{"formula": "ordered Rb₀.₅Li₀.₅Au", "sg": "P4/mmm, No. 123", "xc": "DFT-r2SCAN", "remark": "doubtful", "average electron speed at the Fermi level [10⁵ m/s]": 6.345}
{"formula": "ordered Sn₀.₇₅Si₀.₂₅", "sg": "P3m1, No. 156", "xc": "DFT-PBE", "formation energy per atom [eV per atom]": 0.13}
{"formula": "AlCNi₃", "sg": "Pm3̄m, No. 221", "case": "-2.25% biaxial strain in the (001) plane", "xc": "DFT-PBEsol", "near-Fermi-level density of states (DOS, window half-width ≈ 0.2 eV) [states/eV per atom]": 0.395, "total energy per atom referenced to zero strain [meV/atom]": 16.37, "average of the two in-plane principal stresses (tension taken as positive) [GPa]": -11.78}
{"formula": "Ba3Ti2SnO9", "sg": "Pmm2", "xc": "rigid-ion Morse (force field)", "remark": "doubtful", "V/N [Å3/atom]": 13.2}
{"formula": "Sb₂S₃", "sg": "R3̄m, No. 166", "case": "-1.2% biaxial strain in the (0001) plane", "xc": "PBE+D3(BJ)", "lowest ω_opt(Γ) (< 0 if imaginary) [cm^-1]": 57.48}
{"formula": "GeS", "sg": "R3m, No. 160", "case": "-3% biaxial strain in the (0001) plane", "xc": "MACE-MPA-0 (machine-learned potential)", "remark": "doubtful: it relaxed to a cell whose proportions differ from the given one's by over 8%; without LO-TO splitting", "highest optical phonon frequency at Γ [cm^-1]": 243}
{"formula": "Mo2SSe2Te", "sg": "P3m1", "case": "-1.5% biaxial strain in the (0001) plane", "xc": "HSE06@PBE", "computed Eg [eV]": 0.84}
{"formula": "Au₄O₃S₃", "sg": "C2, No. 5", "xc": "HSE06@PBE", "computed minimum direct energy gap [eV]": 1.496}
{"formula": "PbCaHfSnO6", "sg": "F-43m", "xc": "DFT-PBEsol", "remark": "doubtful", "directionally averaged hole effective mass (harmonic mean) [m₀]": 1.387}
{"formula": "CuGa5Se8", "sg": "F-43m", "case": "on the lattice of CuAl5Se8", "xc": "TPSS", "computed Eg [eV]": 0.00}
{"formula": "TiZrPb₂O₆", "sg": "I4/m, No. 87", "xc": "PET-OMat-S (machine-learned potential)", "V/N [Å3/atom]": 13.5}
{"formula": "TaLaO₄", "sg": "Cmc2₁, No. 36", "case": "-2.4% biaxial strain in the (001) plane", "xc": "DFT-PBE", "remark": "doubtful", "electron effective mass m* [m₀]": 1.32}
{"formula": "PtLi₈O₆", "sg": "R3̄, No. 148", "case": "at 10 GPa", "xc": "DFT-PBEsol", "computed minimum direct energy gap [eV]": 2.393}
{"formula": "Ga₆Fe₆Zr", "sg": "Immm, No. 71", "xc": "DFT (LDA)", "V/N [Å3/atom]": 12.8}
{"formula": "Ge₂SbGaS₅", "sg": "P3m1, No. 156", "xc": "rev-vdW-DF2", "V/N [Å3/atom]": 20.7}
{"formula": "Ni₃Cr₄YO₁₂", "sg": "Im3̄, No. 204", "xc": "PBE+U", "V/N [Å3/atom]": 10.1}